Computed values

Compound & Space group & System & Method & Result \\
\hline
Fm-3m NaH(100) on P63mc AlN(10-10) & - & - & r2SCAN+rVV10 with HSE06 band edges & ΔE$_v$ (NaH relative to AlN) -1.10 eV; ΔE$_c$ (NaH relative to AlN) -1.85 eV \\
Ca2Nb2O7 & Fd-3m & (311) surface & r2SCAN & E$_{surf}$ 1.46 J/m² \\